DFT results

rev-vdW-DF2 run on *C₂H₄ → *CH₂CH + *H over Mo(111) (remark: not checked against measurements) finished: ΔE of reaction with adsorbates at infinite separation = -0.08 eV